Calculated properties

Calculations on BeCuGaSe3 (Cm) with PET-OMAD-S (machine-learned potential) yield an average volume per atom of 19.8 Å3/atom.